DFT results

r2SCAN+rVV10 gives a neutral Y-on-Te antisite defect (YTe) (site 1 of 2) in Y8SiBi3Te4 (R-3m) (32-atom cell, from the pure elements) a formation enthalpy of 5.63 eV. PET-OMAD-S (machine-learned potential) gives TaTiNb5V5 (P2/m) an enthalpy of formation of 0.08 eV atom⁻¹. LDA predicts that VHf3TaS10 (P3m1) has a density of states N(E) averaged over approximately E_F ± 0.4 eV of 0.331 states/eV per atom, a spin polarization around the Fermi energy of 40.76 % and a largest on-site spin moment of 1.107 Bohr magnetons. vdW-DF gives MgAu5Ag2 (C2/m) a density of states N(E) averaged over approximately E_F ± 0.4 eV of 0.268 states/eV per atom. HSE06 predicts that Y4Ag3Ga (R-3m) has a density of states N(E) averaged over approximately E_F ± 0.4 eV of 0.580 states/eV per atom. r2SCAN+rVV10 gives a (010)-oriented surface of ZrCoSi (Pnma) (3.8 Å film) a work function φ of 4.16 eV. HSE06 predicts that a (010)-oriented surface of SrMgAgAl2 (Imm2) (4.5 Å film) (remark: doubtful: it includes the strain energy of another functional's geometry) has a surface formation energy of 0.81 J/m^2. r2SCAN+SOC predicts that a (010)-oriented surface of SrZnGa (Imm2) (11.3 Å film) has a work function φ of 3.81 eV. PBEsol gives Ge incorporated on the As sublattice (GeAs) in Pt5NiAs (Pmmm) (1 in 4) a density of states N(E) averaged over approximately E_F ± 0.4 eV of 1.109 states/eV per atom, a net μ_spin per cell of 0.000 Bohr magnetons and a largest on-site spin moment of 0.705 Bohr magnetons. PBEsol gives a neutral Se vacancy in SrCaSSe (R3m) (28-atom cell) a theoretical widest gap in the density of states around E_F of 1.903 eV and a theoretical highest occupied to lowest unoccupied eigenvalue gap of 0.000 eV. optB88-vdW gives a (100)-oriented surface of PtNi3 (I4/mmm) (5.4 Å film) a work function φ of 5.05 eV. vdW-DF2 predicts that a neutral vanadium-on-Te antisite defect in a sheet of Hf2VS4Te2 (27-atom cell, from the pure elements) (remark: doubtful: it includes the strain energy of another functional's geometry) has a formation enthalpy of 2.62 eV. r2SCAN+SOC gives Sc4AgCu2Al (R-3m) a density of states N(E) averaged over approximately E_F ± 0.4 eV of 0.718 states/eV per atom. r2SCAN predicts that a sheet of Pd5SnSe2 (I4/mmm) (2 layers) has a density of states N(E) averaged over approximately E_F ± 0.2 eV of 0.448 states/eV per atom. r2SCAN+rVV10 gives Mn substituting for Sc in ScTe (P63/mmc) (1 in 16) a density of states N(E) averaged over approximately E_F ± 0.4 eV of 0.626 states/eV per atom, a spin polarization around the Fermi energy of -1.36 %, a net μ_spin per cell of 4.558 Bohr magnetons and a largest on-site spin moment of 4.305 Bohr magnetons. PBEsol gives Si incorporated on the O sublattice (SiO) in pyrite-type tin(IV) oxide (1 in 16) a substitutional energy of 5.25 eV.